amorphous InGaZnO4 of low density (4.75 g/cm³), O atom (bonded to 2 Ga and 1 Zn at 1.83 to 2.04 Å), defect-free, quenched sample 4
functional: HSE06 on r2SCAN geometries
remark: such values missed their lab check; a learned potential made the glass
C_Q(¹⁷O): -4.82 MHz